* La in place of Ga at the 180° domain wall on (21-30) in wurtzite GaN, an IDB* with a kink every 2½ cells, whose step moves those kinks, charge 0, one defect per 87 Å² of wall: r2SCAN on r2SCAN+rVV10 geometries (remark: not checked against measurements) binding energy to the wall (positive if they attract) 0.158 eV, size of its energy difference between the two domains 0.000 eV
* cubic CdAu3 (space group Pm-3m, #221): RPBE lattice constant a 4.2468 Å
* reduced-density amorphous InGaZnO4 (ρ = 4.75 g cm⁻³), Zn atom (bonded to 4 O; 3.86 Å from the defect) at interstitial H (charge -1; as a hydroxyl; nearest metals Zn at 2.5 Å, In at 2.9 Å, Ga at 3.3 Å, Ga at 3.4 Å and Zn at 3.6 Å): HSE06 on r2SCAN geometries (remark: such values missed their lab check; a learned potential made the glass; it may ionize in a larger cell; metals trap two of the electrons, and in HSE06 such forms are almost never as stable as charge +1) quadrupole coupling C_Q of ⁶⁷Zn 10.6 MHz
* gas-phase reaction WOI3 → WI3 + O: a collision-limit estimate on CCSD(T)//PBE0-D3(BJ) with Lindemann falloff (remark: not checked against measurements) log10 of an upper bound on the rate constant in s⁻¹ (300 °C, in 100 Pa of N2) -45.8
* decomposition of adsorbed CH3N(CH)CH to adsorbed CH3NCH and adsorbed CH on Al/Rh-terminated RhAl(110): optB88-vdW//rev-vdW-DF2 (remark: the same calculation in rev-vdW-DF2 missed its lab check) activation barrier from the adsorbed reactant 1.04 eV
* 4-layer stack of BN in Ab Ba Ab Ba stacking, bottom-up stacking notation, uppercase anions: rev-vdW-DF2 with spin-orbit coupling (remark: not checked against measurements) theoretical band gap 4.2 eV
* hexagonal InNiLa (space group P-62m, #189), r2SCAN-optimized geometry: r2SCAN + SOC + Boltzmann transport with a constant mean free path (remark: the same calculation in r2SCAN missed its lab check; so anisotropic that a polycrystal's value can lie far from the mean) apparent carrier density from the size of the mean Hall coefficient at 295 K 2.10 ×10²² cm⁻³, Hall mobility at 295 K per nm of mean free path 1.76 cm²/(V s)
* reaction CH2ICHO* + O* → CH2ICO* + OH* on the Ru(0001) surface: r2SCAN+rVV10//rev-vdW-DF2 (remark: the same calculation in rev-vdW-DF2 missed its lab check; only an estimate, as no saddle converged; a reactant or product has no intact minimum) activation barrier from the separately adsorbed reactants 1.06 eV
* amorphous indium gallium zinc oxide with an atomic ratio of In:Ga:Zn = 2:1:1, O atom (bonded to 2 In and 1 Ga; 2.53 Å from the defect) at an O vacancy holding one H (charge -1; as H on metal; the missing O was bonded to 1 In and 2 Ga; nearest metals Ga at 1.8 Å, In at 2.1 Å, Ga at 2.7 Å, In at 3.2 Å and Zn at 3.3 Å): HSE06 on r2SCAN geometries (remark: such values missed their lab check; a learned potential made the glass; it may ionize in a larger cell; metals trap two of the electrons, and in HSE06 such forms are almost never as stable as charge +1; includes a lasting rearrangement of the glass) quadrupole coupling C_Q of ¹⁷O 5.36 MHz
* the aqueous equilibrium [RhCl5(H2O)]²⁻ + Cl⁻ ⇌ [RhCl6]³⁻ + H2O: ωB97M-V/SMD//B3LYP-D4 with 12 explicit outer waters (remark: this method missed its lab check; the method's mean absolute error on like measurements is 1.8 log units) log10 of the binding constant at 25 °C -5.0, standard Gibbs energy of reaction at 25 °C 28.4 kJ/mol
* hydrogenated amorphous silicon carbide (SiC:H) with 42% H (modelled as Si40C44H60), reaction Si-Si + H2 → Si-H + H-Si of one molecule with one Si-Si bond, at the bond with the lowest transition state found: r2SCAN on r2SCAN+rVV10 geometries (remark: barely checked against measurements; the glass is a bond-switching model; probably about 0.2 eV too low, to judge by coupled cluster on molecules) activation barrier (from the molecule's lowest state beside the bond) 1.43 eV
* gas-phase reaction InH3(SMe2) → InH3 + Me2S: a collision-limit estimate on ωB97M(2)//PBE0-D3(BJ) (remark: not checked against measurements) log10 of an upper bound on the high-pressure rate constant in s⁻¹ (200 °C) 9.2, log10 of an upper bound on the high-pressure rate constant in s⁻¹ (300 °C) 10.5, log10 of an upper bound on the high-pressure rate constant in s⁻¹ (400 °C) 11.3
* amorphous indium gallium zinc oxide (In:Ga:Zn = 5:1:6 in atomic ratio) with interstitial oxygen, at a site where it rests at charge 0 as a peroxide ion, with O bonded to Zn at 2.00 Å, In at 2.18 Å, and O bonded to Zn at 2.05 Å, In at 2.20 Å, In at 2.34 Å, Fermi level at the conduction band minimum, against ½O2: r²SCAN (remark: a learned potential made the glass; not checked against measurements, and a related check on crystals missed; one site in one model; includes a lasting rearrangement of the glass) formation energy (charge -2) -0.62 eV
* clean (10-10) surface of GaN, Hf atom (in Cl3Hf; bonded to 3 Cl, and to 2 N and Ga of the surface) of the adsorbed product of the step HfCl4 → HfCl3* + Cl*, surface coverage 1.01 nm⁻²: HSE06 ΔSCF on r2SCAN+rVV10 geometries (remark: not checked against measurements; the product may have lower forms; less sure, as electrons probably drifted into a level that the hole pulls down; less sure for a transition metal in a compound) core-level Hf 4f7/2 binding-energy shift (relative to Hf bonded to 4 Cl in gaseous HfCl4) -2.21 eV
* aqueous cleavage of the Si-Si bond of SiH3-SiH3 (a cluster model of silicon) by HF2⁻ with NH4⁺, extra explicit H2O: 3, etchant: 1 M and preassociated, path: direct, adduct-free, not the lowest found: LC-ωPBE-D3(BJ)/SMD//B3LYP-D4 (remark: this method missed its lab check) Gibbs energy barrier at 25 °C (largest rise from the reactants or any minimum reached first) 119.3 kJ/mol
* B-doped wurtzite GaN with B on 16.7% of cation sites, (0001) epitaxial film, -3% biaxial strain, alloy modeled by one Ga40B8N48 SQS, polarization reversal of 48 formula units along the lowest path found without constraints: r2SCAN+rVV10 (remark: not checked against measurements) switching barrier 118.8 meV per formula unit
* bare NiO(100), reaction Ni(Me2amd)2* + 2 H* (on O) → Ni vacancy holding 2 H + Ni(Me2amd)2(g) (Me2amd = N,N'-dimethylacetamidinate) at a top Ni atom (originally bonded to 5 O), 1.38 nm² cell: HSE06-D3(BJ)//r2SCAN+rVV10 (remark: not checked against measurements; crowded by its periodic images) desorption energy of the etch product 3.36 eV
* gas-phase reaction InH2Br → InH2 + Br: a collision-limit estimate on PBE0-D3(BJ) (remark: not checked against measurements) log10 of an upper bound on the high-pressure rate constant in s⁻¹ (200 °C) -23.2, log10 of an upper bound on the high-pressure rate constant in s⁻¹ (300 °C) -16.4, log10 of an upper bound on the high-pressure rate constant in s⁻¹ (400 °C) -11.6
* beta-Si3N4 (space group P63/m, #176), Au at the Si position, charge -1, atom: Au with 4 N at 1.97 to 2.22 Å, part of the defect: r²SCAN (remark: the ground state's spin is unsure) Bader charge of Au (ground state) 0.77 e
* Ir(111) slab, initially bare, with S surface coverage of 11.8 atoms per square nanometre, removal of one surface atom as Ir(g), lateral cell area of 0.76 nm²: r2SCAN+rVV10 (remark: not checked against measurements; a rebuilt layer, which a real surface needn't reach; an upper bound) removal energy (at the easiest site found, with any ligands taken from the surface) 8.51 eV
* reaction HiPr-amd* → iPr-amd* + H* on Al/Co-terminated CoAl(110), HiPr-amd: N,N'-diisopropylacetamidine, iPr-amd: N,N'-diisopropylacetamidinate: RPBE//rev-vdW-DF2 energy of the transition state relative to the gas-phase reactant 1.28 eV
* oxygen as an impurity at the asymmetrical 52.2° (3 -4 0)//(2 -11 10) boundary (Σ = 75) in NiAl with the CsCl structure, lowest-energy configuration found, 3.25 solute atoms/nm²: PBEsol (remark: not checked against measurements; a lower structure may exist; may depend on the cell's size) segregation energy from its most stable site in bulk NiAl (negative if bound) (mean per solute atom) -2.48 eV
* amorphous indium gallium zinc oxide with an atomic ratio of In:Ga:Zn = 1:3:2, Ga atom (neighbours O at 1.83, 1.88 and 1.89 Å; H at 1.58 Å; nearest metal Ga at 2.99 Å; 1.58 Å from the defect) at an O vacancy holding two H (charge 0; as two H on metals; the missing O was bonded to 2 Ga and 1 Zn; nearest metals Ga at 1.7 Å, Zn at 2.0 Å, Ga at 2.0 Å, Ga at 3.1 Å and In at 3.4 Å): LAK ΔSCF on r2SCAN geometries (remark: not checked against measurements; a learned potential made the glass) core-level Ga 2p binding-energy shift (relative to its element's mean in the defect-free film) -0.16 eV
* gaseous Hf(OSi(OSiH3)3)(CH3)Cp2: ωB97X-D3(BJ) dipole moment 3.29 D